Relaxed structures from a DFT study of S on Si's site at the 30° Shockley partial in Si (Fd-3m)

They can include metastable forms and reference structures, such as a clean host or a free molecule. Learned potentials proposed many of the starting structures, and made any amorphous part.

The defect in the dipole's cell (SSi575), relaxed in r2SCAN:
576
Lattice="20.5541 -18.8822 0.9265 19.5229 18.8822 -0.7957 0 0 15.3992" pbc="T T T"
Si 11.993 9.025 -0.325
Si 16.505 5.888 -0.153
Si 25.396 6.666 -0.159
Si 25.369 9.016 -0.175
Si 14.23 9.814 -0.211
Si 27.574 9.823 -0.25
Si 14.251 12.185 -0.199
Si 16.558 3.532 -0.083
Si 23.247 3.527 -0.057
Si 23.185 5.88 -0.116
Si 18.731 6.667 -0.121
Si 18.709 9.024 -0.141
Si 20.933 9.806 -0.132
Si 20.938 12.164 -0.108
Si 23.157 12.949 -0.129
Si 16.494 12.956 -0.122
Si 23.188 15.306 -0.066
Si 21.037 2.74 -0.038
Si 16.542 15.316 -0.047
Si 18.786 16.106 -0.023
Si 12.383 -0.41 0.145
Si 18.934 -0.396 0.087
Si 14.557 0.389 0.072
Si 21.144 0.386 0.072
Si 12.426 -2.776 0.27
Si 25.788 -2.746 0.258
S 32.323 -0.638 0.292
Si 10.291 -6.03 0.444
Si 10.286 -3.722 0.441
Si 30.303 -3.503 0.407
Si 30.312 -5.88 0.488
Si 8.052 -6.726 0.564
Si 32.573 -2.789 0.628
Si 5.873 -2.772 0.674
Si 5.941 -0.391 0.85
Si 3.773 0.408 0.942
Si 39.494 -0.408 1.086
Si 37.286 0.396 1.142
Si 4.057 2.762 1.165
Si 6.328 3.527 1.244
Si 6.375 5.891 1.319
Si 33.134 3.632 1.478
Si 33.148 5.967 1.49
Si 8.627 6.644 1.517
Si 28.718 6.709 1.63
Si 28.697 9.05 1.644
Si 10.877 9.837 1.573
Si 9.184 -0.621 1.72
Si 10.953 2.693 1.681
Si 30.97 2.82 1.728
Si 13.14 5.877 1.678
Si 15.357 9.032 1.726
Si 13.178 3.514 1.762
Si 26.58 3.532 1.811
Si 19.851 5.88 1.812
Si 26.522 5.888 1.753
Si 15.37 6.669 1.755
Si 22.069 6.662 1.807
Si 22.043 9.016 1.789
Si 17.59 9.811 1.778
Si 24.259 9.798 1.757
Si 24.256 12.148 1.777
Si 17.603 12.171 1.803
Si 19.833 12.955 1.824
Si 17.691 2.744 1.864
Si 24.378 2.74 1.866
Si 19.91 3.525 1.873
Si 19.876 15.313 1.893
Si 22.103 16.106 1.881
Si 15.608 -0.398 2.044
Si 22.31 -0.4 1.984
Si 29.134 -0.353 2.014
Si 11.247 0.367 2.041
Si 17.816 0.392 2.007
Si 24.525 0.386 1.95
Si 17.942 -16.118 2.108
Si 20.172 -15.321 2.085
Si 20.193 -3.532 2.115
Si 15.733 -2.752 2.131
Si 22.414 -2.752 2.12
Si 20.233 -12.963 2.157
Si 22.465 -12.179 2.17
Si 15.831 -12.145 2.211
Si 15.83 -9.798 2.236
Si 22.489 -9.818 2.199
Si 18.045 -9.019 2.197
Si 24.724 -9.039 2.244
Si 18.025 -6.667 2.183
Si 24.722 -6.674 2.222
Si 13.576 -5.901 2.248
Si 20.243 -5.886 2.172
Si 13.533 -3.549 2.196
Si 26.942 -3.517 2.217
Si 26.958 -5.885 2.297
Si 9.169 -2.881 2.332
Si 29.182 -2.705 2.296
Si 29.201 -9.856 2.399
Si 11.393 -9.061 2.359
Si 11.38 -6.723 2.378
Si 31.441 -6.661 2.453
Si 6.944 -5.955 2.505
Si 6.96 -3.616 2.548
Si 33.667 -5.84 2.61
Si 31.273 0.625 2.571
Si 33.702 -3.439 2.665
Si 7.25 0.365 2.697
Si 35.964 -2.723 2.784
Si 2.697 -0.408 2.859
Si 0.502 0.4 2.908
Si 35.986 -0.345 2.965
Si 33.758 0.55 3.226
Si 7.476 2.705 3.152
Si 34.174 2.854 3.406
Si 32.036 6.723 3.442
Si 9.749 3.431 3.537
Si 9.755 5.822 3.476
Si 11.994 9.029 3.524
Si 29.824 3.7 3.591
Si 29.803 6.014 3.566
Si 11.991 6.647 3.574
Si 14.224 9.839 3.624
Si 27.588 9.811 3.593
Si 14.233 12.221 3.628
Si 14.325 2.735 3.728
Si 27.686 2.76 3.741
Si 16.501 5.883 3.695
Si 23.195 5.88 3.728
Si 18.727 6.665 3.727
Si 25.406 6.671 3.682
Si 18.709 9.023 3.705
Si 25.376 9.022 3.671
Si 20.934 9.807 3.714
Si 20.945 12.165 3.736
Si 16.48 12.979 3.714
Si 23.168 12.95 3.716
Si 27.813 0.393 3.842
Si 21.044 2.741 3.805
Si 16.552 3.525 3.767
Si 23.254 3.525 3.784
Si 16.52 15.345 3.782
Si 23.211 15.308 3.776
Si 18.763 16.118 3.821
Si 18.975 -0.394 3.921
Si 25.611 -0.396 3.903
Si 21.184 0.388 3.901
Si 21.263 -16.116 3.999
Si 23.509 -15.323 4.022
Si 19.068 -2.748 4.029
Si 14.447 0.386 3.951
Si 16.877 -15.295 4.064
Si 23.572 -12.964 4.097
Si 16.916 -12.941 4.123
Si 19.137 -12.163 4.092
Si 19.15 -9.807 4.12
Si 21.375 -9.028 4.121
Si 21.361 -6.671 4.105
Si 16.91 -5.887 4.109
Si 23.588 -5.894 4.131
Si 16.858 -3.535 4.055
Si 23.547 -3.536 4.065
Si 12.419 -2.772 4.127
Si 25.773 -2.746 4.102
Si 12.232 -0.427 4.05
Si 25.816 -12.19 4.161
Si 25.845 -9.822 4.182
Si 14.719 -9.023 4.173
Si 14.699 -6.674 4.162
Si 12.513 -9.827 4.256
Si 28.086 -9.043 4.297
Si 28.097 -6.662 4.251
Si 10.247 -5.91 4.298
Si 30.335 -5.842 4.349
Si 10.227 -3.55 4.303
Si 30.352 -3.453 4.291
Si 8.049 -6.724 4.412
Si 5.915 -2.793 4.514
Si 32.62 -2.693 4.64
Si 6.124 -0.431 4.634
Si 3.914 0.391 4.739
Si 39.396 -0.391 4.912
Si 37.166 0.414 4.948
Si 30.911 0.661 4.988
Si 4.078 2.754 5.001
Si 6.343 3.517 5.076
Si 32.95 -0.386 5.18
Si 6.385 5.885 5.159
Si 33.115 3.685 5.333
Si 33.134 6.006 5.369
Si 8.632 6.642 5.362
Si 10.877 9.837 5.423
Si 10.926 2.679 5.545
Si 30.924 2.929 5.483
Si 13.132 5.867 5.529
Si 28.705 6.727 5.522
Si 28.692 9.063 5.516
Si 13.164 3.499 5.616
Si 26.512 5.897 5.607
Si 15.364 6.667 5.597
Si 15.354 9.035 5.561
Si 22.043 9.015 5.635
Si 17.588 9.813 5.619
Si 24.259 9.796 5.604
Si 24.252 12.145 5.629
Si 17.602 12.175 5.634
Si 17.696 2.744 5.708
Si 24.363 2.743 5.72
Si 19.913 3.525 5.717
Si 26.56 3.544 5.657
Si 19.855 5.88 5.657
Si 22.072 6.661 5.65
Si 19.835 12.957 5.662
Si 19.882 15.316 5.724
Si 22.112 16.108 5.714
Si 15.643 -0.399 5.849
Si 28.955 -0.352 5.789
Si 17.842 0.392 5.825
Si 24.491 0.39 5.824
Si 20.17 -15.322 5.939
Si 22.285 -0.399 5.851
Si 17.936 -16.114 5.967
Si 20.23 -12.962 6.008
Si 22.462 -12.176 6.022
Si 22.488 -9.815 6.049
Si 18.023 -6.663 6.038
Si 20.241 -5.885 6.024
Si 13.539 -3.552 6.045
Si 20.19 -3.531 5.966
Si 15.738 -2.752 5.972
Si 22.409 -2.752 5.97
Si 11.093 0.348 5.991
Si 15.83 -12.135 6.067
Si 15.83 -9.79 6.091
Si 18.046 -9.014 6.05
Si 24.722 -9.037 6.095
Si 24.719 -6.673 6.072
Si 13.581 -5.903 6.091
Si 26.953 -5.883 6.146
Si 26.926 -3.515 6.067
Si 29.158 -2.692 6.142
Si 29.204 -9.857 6.248
Si 11.391 -9.059 6.186
Si 11.382 -6.723 6.179
Si 31.449 -6.662 6.31
Si 9.145 -2.873 6.31
Si 6.939 -5.959 6.359
Si 6.943 -3.622 6.425
Si 33.691 -5.891 6.495
Si 33.73 -3.521 6.567
Si 2.741 -0.402 6.634
Si 7.087 0.392 6.648
Si 35.99 -2.755 6.661
Si 0.537 0.402 6.684
Si 36.159 -0.393 6.931
Si 9.14 -0.62 6.962
Si 7.446 2.721 7.021
Si 33.972 0.437 7.105
Si 34.161 2.801 7.206
Si 9.747 5.825 7.329
Si 32.021 6.756 7.31
Si 9.732 3.438 7.392
Si 29.82 5.951 7.429
Si 11.987 6.643 7.424
Si 11.996 9.021 7.372
Si 27.572 9.827 7.448
Si 29.834 3.604 7.453
Si 16.507 5.888 7.538
Si 25.392 6.67 7.536
Si 18.71 9.025 7.549
Si 25.368 9.02 7.523
Si 14.236 9.804 7.48
Si 14.264 12.171 7.488
Si 14.339 2.735 7.574
Si 27.659 2.775 7.592
Si 16.561 3.531 7.612
Si 23.241 3.528 7.637
Si 23.183 5.881 7.581
Si 18.733 6.667 7.573
Si 20.935 9.806 7.562
Si 20.938 12.164 7.583
Si 23.158 12.949 7.565
Si 16.503 12.951 7.567
Si 16.562 15.31 7.633
Si 23.188 15.306 7.626
Si 27.82 0.426 7.696
Si 21.033 2.741 7.658
Si 18.802 16.105 7.671
Si 21.28 -16.117 7.839
Si 12.385 -0.41 7.845
Si 18.936 -0.394 7.781
Si 25.624 -0.394 7.759
Si 14.56 0.388 7.771
Si 21.146 0.387 7.76
Si 16.861 -15.305 7.915
Si 23.523 -15.327 7.86
Si 23.579 -12.967 7.94
Si 19.134 -12.168 7.943
Si 16.85 -3.531 7.908
Si 23.54 -3.536 7.916
Si 19.06 -2.747 7.88
Si 16.911 -12.948 7.976
Si 25.822 -12.198 8.005
Si 19.15 -9.811 7.97
Si 25.846 -9.828 8.029
Si 14.712 -9.02 8.027
Si 21.374 -9.03 7.972
Si 14.689 -6.672 8.016
Si 21.36 -6.673 7.955
Si 16.901 -5.884 7.962
Si 23.587 -5.894 7.981
Si 12.426 -2.777 7.97
Si 25.764 -2.746 7.954
Si 12.492 -9.789 8.118
Si 28.085 -9.047 8.145
Si 28.091 -6.666 8.099
Si 10.291 -6.032 8.145
Si 10.286 -3.723 8.142
Si 30.331 -3.451 8.138
Si 30.325 -5.843 8.196
Si 8.05 -6.724 8.262
Si 5.873 -2.775 8.369
Si 32.6 -2.715 8.493
Si 5.935 -0.392 8.538
Si 3.764 0.408 8.625
Si 39.566 -0.411 8.756
Si 37.39 0.4 8.8
Si 4.056 2.76 8.861
Si 6.327 3.525 8.942
Si 32.804 -0.374 8.968
Si 6.375 5.889 9.018
Si 33.115 3.63 9.165
Si 33.134 5.966 9.201
Si 8.626 6.64 9.215
Si 28.696 6.741 9.348
Si 10.878 9.829 9.269
Si 9.178 -0.622 9.418
Si 10.952 2.691 9.38
Si 30.909 2.894 9.39
Si 13.141 5.872 9.375
Si 15.374 6.658 9.449
Si 15.365 9.017 9.416
Si 28.687 9.074 9.356
Si 13.179 3.511 9.46
Si 26.551 3.55 9.518
Si 19.852 5.882 9.511
Si 26.507 5.903 9.459
Si 22.07 6.662 9.507
Si 22.042 9.016 9.488
Si 17.595 9.802 9.473
Si 24.258 9.799 9.458
Si 24.253 12.149 9.476
Si 17.613 12.16 9.493
Si 19.84 12.949 9.52
Si 17.692 2.746 9.564
Si 24.356 2.746 9.57
Si 19.911 3.526 9.574
Si 19.89 15.307 9.587
Si 22.113 16.104 9.578
Si 15.614 -0.396 9.745
Si 22.279 -0.399 9.691
Si 28.834 -0.376 9.676
Si 11.243 0.366 9.74
Si 17.824 0.394 9.707
Si 24.479 0.392 9.665
Si 17.969 -16.113 9.801
Si 20.191 -15.316 9.782
Si 20.186 -3.533 9.815
Si 22.403 -2.753 9.821
Si 15.735 -2.75 9.832
Si 20.242 -12.96 9.855
Si 22.471 -12.178 9.869
Si 15.824 -12.148 9.917
Si 15.826 -9.8 9.94
Si 22.489 -9.819 9.898
Si 18.042 -9.021 9.898
Si 24.722 -9.042 9.943
Si 18.021 -6.668 9.884
Si 24.712 -6.68 9.921
Si 20.239 -5.888 9.872
Si 13.534 -3.546 9.898
Si 26.907 -3.53 9.918
Si 13.576 -5.898 9.951
Si 26.944 -5.894 9.996
Si 9.167 -2.881 10.031
Si 29.13 -2.708 9.995
Si 30.893 0.627 9.964
Si 29.202 -9.861 10.097
Si 11.388 -9.051 10.073
Si 11.378 -6.715 10.086
Si 31.453 -6.672 10.148
Si 6.942 -5.956 10.207
Si 6.957 -3.617 10.248
Si 33.704 -5.921 10.327
Si 33.752 -3.558 10.381
Si 7.238 0.363 10.394
Si 36.015 -2.781 10.488
Si 2.716 -0.409 10.556
Si 0.53 0.398 10.605
Si 36.304 -0.427 10.699
Si 34.156 0.397 10.736
Si 7.471 2.702 10.851
Si 34.206 2.767 11.022
Si 9.746 3.426 11.235
Si 9.752 5.816 11.174
Si 32.034 6.714 11.153
Si 11.995 9.015 11.22
Si 29.8 3.717 11.286
Si 29.794 6.026 11.273
Si 11.99 6.637 11.272
Si 14.238 9.79 11.327
Si 27.584 9.817 11.309
Si 14.263 12.151 11.33
Si 14.325 2.735 11.429
Si 27.664 2.767 11.439
Si 16.501 5.883 11.397
Si 23.191 5.882 11.435
Si 18.728 6.664 11.428
Si 25.401 6.674 11.394
Si 18.71 9.022 11.407
Si 25.371 9.025 11.377
Si 20.934 9.806 11.416
Si 20.945 12.163 11.439
Si 16.5 12.939 11.418
Si 23.167 12.95 11.418
Si 21.041 2.742 11.512
Si 16.553 3.525 11.468
Si 23.25 3.527 11.497
Si 16.558 15.296 11.481
Si 23.211 15.308 11.48
Si 18.791 16.101 11.524
Si 18.975 -0.392 11.631
Si 25.544 -0.399 11.631
Si 21.184 0.39 11.621
Si 27.717 0.399 11.58
Si 21.272 -16.117 11.699
Si 23.514 -15.324 11.723
Si 19.068 -2.747 11.732
Si 12.231 -0.426 11.749
Si 14.448 0.386 11.65
Si 16.886 -15.313 11.751
Si 16.921 -12.956 11.82
Si 23.574 -12.965 11.797
Si 19.139 -12.17 11.79
Si 19.148 -9.813 11.819
Si 21.372 -9.033 11.82
Si 21.355 -6.676 11.805
Si 16.91 -5.888 11.811
Si 23.58 -5.899 11.831
Si 16.858 -3.535 11.757
Si 23.532 -3.543 11.767
Si 12.418 -2.771 11.827
Si 25.75 -2.749 11.806
Si 25.817 -12.193 11.861
Si 25.844 -9.826 11.881
Si 14.717 -9.024 11.876
Si 14.698 -6.675 11.864
Si 28.094 -6.67 11.945
Si 12.514 -9.833 11.964
Si 28.085 -9.049 11.994
Si 10.244 -5.904 12.003
Si 30.333 -5.855 12.034
Si 10.225 -3.545 12.005
Si 30.347 -3.467 11.968
Si 8.046 -6.72 12.119
Si 5.914 -2.793 12.217
Si 32.636 -2.752 12.285
Si 6.12 -0.431 12.341
Si 30.967 0.599 12.411
Si 3.909 0.389 12.451
Si 33.035 -0.422 12.578
Si 39.487 -0.411 12.645
Si 37.293 0.389 12.693
Si 4.076 2.752 12.705
Si 6.341 3.514 12.778
Si 6.382 5.882 12.86
Si 33.145 3.582 12.992
Si 33.151 5.93 13.049
Si 30.945 2.844 13.106
Si 8.63 6.636 13.061
Si 10.875 9.823 13.117
Si 10.924 2.679 13.245
Si 13.13 5.865 13.231
Si 28.714 6.71 13.242
Si 28.696 9.052 13.225
Si 13.163 3.498 13.316
Si 26.515 5.892 13.316
Si 15.365 6.66 13.306
Si 15.357 9.024 13.276
Si 22.041 9.016 13.339
Si 17.59 9.805 13.328
Si 24.256 9.797 13.31
Si 24.25 12.146 13.334
Si 29.033 -0.363 13.416
Si 17.695 2.746 13.412
Si 24.372 2.741 13.431
Si 19.912 3.527 13.423
Si 26.571 3.537 13.373
Si 19.852 5.881 13.361
Si 22.07 6.663 13.356
Si 17.607 12.166 13.351
Si 19.838 12.951 13.371
Si 19.886 15.309 13.438
Si 22.114 16.107 13.423
Si 17.839 0.393 13.531
Si 20.174 -15.323 13.64
Si 15.641 -0.398 13.551
Si 22.293 -0.399 13.577
Si 24.503 0.388 13.573
Si 17.946 -16.125 13.662
Si 20.233 -12.965 13.708
Si 22.463 -12.178 13.723
Si 22.487 -9.818 13.749
Si 18.042 -9.024 13.75
Si 18.021 -6.67 13.738
Si 20.239 -5.888 13.725
Si 13.538 -3.551 13.745
Si 20.189 -3.533 13.67
Si 15.737 -2.752 13.673
Si 22.408 -2.753 13.678
Si 11.092 0.348 13.691
Si 15.829 -12.157 13.76
Si 15.827 -9.806 13.789
Si 24.721 -9.039 13.794
Si 24.718 -6.676 13.769
Si 13.579 -5.903 13.791
Si 26.951 -5.888 13.839
Si 26.923 -3.52 13.756
Si 29.158 -2.706 13.816
Si 29.201 -9.865 13.945
Si 11.391 -9.06 13.887
Si 11.381 -6.724 13.88
Si 31.443 -6.681 13.997
Si 9.143 -2.87 14.011
Si 6.936 -5.955 14.065
Si 6.941 -3.619 14.13
Si 33.7 -5.953 14.169
Si 33.759 -3.603 14.185
Si 36.008 -2.806 14.341
Si 2.748 -0.405 14.364
Si 0.544 0.394 14.433
Si 7.086 0.393 14.352
Si 36.189 -0.451 14.61
Si 33.985 0.314 14.572
Si 9.14 -0.618 14.664
Si 7.446 2.722 14.722
Si 34.129 2.704 14.916
Si 9.747 5.826 15.03
Si 32.039 6.722 14.985
Si 9.733 3.439 15.093
Si 29.9 3.503 15.142
Si 29.856 5.877 15.12
Si 11.986 6.645 15.126
Si 14.337 2.735 15.275
Si 27.704 2.745 15.289
Si 27.994 0.406 15.417
Si 21.275 -16.12 15.546
Si 25.739 -0.393 15.472
Si 16.833 -15.352 15.608
Si 23.519 -15.329 15.565
Si 23.575 -12.97 15.642
Si 19.122 -12.186 15.641
Si 16.85 -3.533 15.608
Si 23.555 -3.532 15.617
Si 19.06 -2.749 15.582
Si 16.897 -12.981 15.671
Si 25.819 -12.202 15.706
Si 19.144 -9.823 15.669
Si 25.842 -9.835 15.729
Si 14.712 -9.027 15.722
Si 21.371 -9.035 15.671
Si 14.688 -6.677 15.714
Si 21.363 -6.675 15.655
Si 16.9 -5.887 15.661
Si 23.593 -5.892 15.681
Si 12.499 -9.814 15.804
Si 28.08 -9.058 15.843
Si 28.079 -6.682 15.794
